Calculated properties

## H-capped silicon (100)-(2×1) surface, one H on each atom of the dimers, bis(ethylbenzene)molybdenum adsorbed, 1.18 nm² cell, gas at 10 Pa
transition-state theory on optB88-vdW//r²SCAN+rVV10 results
remark: not checked against measurements; a structure isn't fully relaxed; an electron probably moves on adsorption; crowded by its periodic images
log₁₀ of the equilibrium fractional surface coverage of the undissociated molecule at 250 °C, reactions excluded: -5.3

## non-crystalline In–Ga–Zn oxide with [In]:[Ga]:[Zn] = 5:1:3, O atom (bonded to 4 In; 3.36 Å from the defect) at interstitial H (charge +1; as a hydroxyl; nearest metals Zn at 2.3 Å, In at 2.6 Å, In at 2.7 Å, In at 2.7 Å and Zn at 3.0 Å)
DFT-r2SCAN results
remark: such values missed their lab check; a learned potential made the glass
oxygen-17 quadrupolar coupling C_Q: -1.64 MHz
asymmetry parameter η of the electric field gradient tensor: 0.61